Mg4Nb2O9 in P-3c1 by r2SCAN meta-GGA → static dielectric constant ε0 13.2; vs lab value: static permittivity = 11 (corundum structure, microwave range)